Calculated properties

Calculations on ordered In0.8Al0.2P0.8As0.2 (Imm2) (+3% biaxial strain in the (010) plane, other dimensions held) with r²SCANh yield a theoretical VBM–CBM gap of 1.29 eV. Calculations on ordered Cd0.5Zn0.5Se0.25S0.75 (C2) with DFT (LDA) (remark: without LO-TO splitting) yield an ω_max(Γ) of 327 1/cm. Calculations on NaTlTeSe4 (Cm) with DFT-r2SCAN yield an electron band mass of 0.25 mₑ. With rev-vdW-DF2, we obtain for KRbGeAs2 (Ima2) (remark: doubtful: it includes the strain energy of another functional's geometry) a ΔH_mix relative to Rb2GeAs2 (Ibam) and K2GeAs2 (Ibam) of 3.054 meV per atom. With DFT-PBEsol, we obtain for ordered Sn0.5Ge0.5S0.5Se0.5 (R3m) (remark: doubtful: it relaxed to a cell whose proportions differ from the given one's by over 8%) a min. optical phonon freq. at Γ (imag. as negative) of 61.14 1/cm. Calculations on TaRhAgCu (F-43m) with DFT-HSE06 yield a theoretical VBM–CBM gap of 0.00 eV. With PET-MAD-S 1.6 (machine-learned potential), we obtain for Zr2N (Pnnm) a formation energy per atom of -1.42 eV atom⁻¹. With r²SCAN+rVV10+SOC, we obtain for PdPtCl6 (R-3) a D(E) averaged from about 0.2 eV below to about 0.2 eV above EF of 0.872 states/eV per atom. Calculations on rhombohedral WS2 (+3.6% uniaxial strain along [11-20]) with r²SCAN+D3(BJ) yield an energy difference ΔE with respect to the unstrained lattice of 15.65 meV per atom and a tension-positive uniaxial stress of 7.547 GPa. With MACE-MPA-0 (machine-learned potential), we obtain for RbInSe (Cmcm) a V/N of 35.5 Å^3/atom. With DFT-PBEsol, we obtain for La6Cu2SiGeSe14 (P3) a static dielectric constant of 16.4. Calculations on wolframite-type ScTaO4 (P2/c) (+1.5% biaxial strain in the (010) plane, other dimensions held) with DFT-HSE06 (remark: without LO-TO splitting) yield an ω_max(Γ) of 814 1/cm. Calculations on ordered MgS0.2Se0.8 (I4/mmm) (+0.75% biaxial strain in the (001) plane) with GW (G0W0@r²SCAN) yield a theoretical VBM–CBM gap of 3.30 eV. Calculations on CdNbPt2 (P4/mmm) with SevenNet-0 (machine-learned potential) (remark: without LO-TO splitting) yield an ω_max(Γ) of 143 1/cm. With DFT (LDA), we obtain for TiNb2C2 (Immm) a formation energy per atom of -0.68 eV atom⁻¹. With DFT-PBEsol, we obtain for Ba2HfO4 (I4/mmm) a V/N of 16.4 Å^3/atom.